A surface Si atom (bonded to 3 Si, and to C of the adsorbate; 0.4 Å below the adsorbate-free surface's top heavy atom; one of 2 alike) beside intact adsorbed CF2 on clean Si(100)-p(2×2) surface with asymmetric dimers (coverage 0.85 per nm²) was studied in HSE06 ΔSCF on r2SCAN+rVV10 geometries, where its Si 2p3/2 core-level binding energy (CLBE, from the surface's pre-adsorption vacuum level, aligned to one measured peak) equals 104.14 eV and its EB(Si 2p3/2) − EB(substrate Si 2p3/2) equals -0.15 eV.